Simulation summary

Crystal, System, Functional, Remark, Result
manganese on the scandium sublattice at the (113)[1-10] symmetric tilt CSL boundary (Σ = 11) in the L1_2 phase of Al3Sc, "solute on the Sc site 2.6 Å away from the interface plane, boundary area of 1.11 nm² per solute atom", r2SCAN, not checked against measurements, "bulk-to-segregation-site energy difference for the solute, substitutional in bulk Al3Sc as reference (negative = exothermic segregation) -0.03 eV"
W substituting for Al at the coincidence interface of Al3Sc(111) with N-terminated wurtzite AlN(000-1), "one solute atom per 1.16 nm², matched at 4:13 surface cells, rotated by 13.9°, AlN strained by 3.2% and 3.2%", PBEsol, "not checked against measurements; an idealized interface, with no sites tried inside the AlN", "solute binding energy at the most stable site relative to a substitutional site in bulk Al3Sc, negative if bound -1.04 eV"
Ti replacing Al at the coincidence heterointerface of Al3Sc(111) and the Ta-terminated (0001) face of WC-prototype TaN, "substituting for Al 1.1 Å from the interface plane, one solute atom per 0.87 nm², matched at 1:4 surface cells, rotated by 0°, TaN strained by -1.6% and -1.6%", r2SCAN, "not checked against measurements; an idealized interface, with no sites tried inside the TaN", "bulk-to-segregation-site energy difference for the solute, substitutional in bulk Al3Sc as reference (negative = exothermic segregation) 0.08 eV"
Ni replacing Al at the coincidence interface between Al3Sc(111) and Ti(0001), "solute coverage 1 atom per 0.87 nm², 1:4 coincidence cell, 0° rotation, Ti strained -1.6% and -1.6%", RPBE, "not checked against measurements; an idealized interface, with no sites tried inside the Ti", "solute binding energy at the most stable site relative to a substitutional site in bulk Al3Sc, negative if bound 0.31 eV"